Simulation summary

We ran r2SCAN+rVV10 on the band of the rock of CH3 bonded to Si (the highest in wavenumber of 3 such; 2 modes per cell) at the reacting site after the step O-H* + SiMe3(OMe) → O-SiMe2(OMe)* + CH4 on amorphous SiO2 with 4.1 OH per nm² (1.5 nm² cell) (remark: one small patch, and a learned potential made the glass; the product may have lower forms) and found that its proportion of the band due to the named motion is 64 %.